DFT results

crystal  case  functional  remark  result
gaseous Co(NH2)(iPr-amd)  name: amido(N,N'-diisopropylacetamidinato)cobalt  B2GP-PLYP-D3(BJ)//ωB97X-D3(BJ)  not checked against measurements; not a one-electron transition, so may not be a spectrum's first strong band  vertical IE 7.46 eV
gaseous Mo(vtms)(CO)5  name: pentacarbonyl(vinyltrimethylsilane)molybdenum  r2SCAN-D4//ωB97X-D3(BJ)  not checked against measurements  vertical IE 8.01 eV; adiabatic ionisation energy 7.82 eV; adiabatic EA (anion relaxes to weakly associated fragments) 1.12 eV; VDE (fragmented anion, loosely held together) 2.21 eV